| Crystal | Space group | Functional | Result |
|---|---|---|---|
| monoclinic Sr2Cd(BO3)2 | C2/m | r2SCAN shifted to the HSE06 gap | refractive index at long wavelengths 1.75; electronic permittivity 3.08; refractive index at 589 nm 1.77; birefringence at long wavelengths 0.050; birefringence at 589 nm 0.051; Abbe number 57 |
| tetragonal KNaCmNbO5 | P4/nmm | r2SCAN | electron density of states mass 1.0 m_e; effective density of conduction states at 300 K 2.7e+19 per cm³; distance to the next conduction band of its spin 0.06 eV; hole mass 3.0 m_e; hole density of states mass 4.2 m_e; effective density of valence states at 300 K 2.2e+20 per cm³ |
| trigonal CdCo2F6 | P-31m | r2SCAN+U | electrons per atom (filled shells, Cd 4d) 10; band centre from the valence band top (filled shells, Cd 4d) -6.49 eV; electrons per atom (filled shells, Co 3d) 7.1; band centre from the valence band top (filled shells, Co 3d) -2.14 eV; electrons per atom (filled shells, F 2p) 5.8; band centre from the valence band top (filled shells, F 2p) -3.97 eV |
| orthorhombic AgPdF5 | Immm | HSE06 | computed band gap 0.00 eV |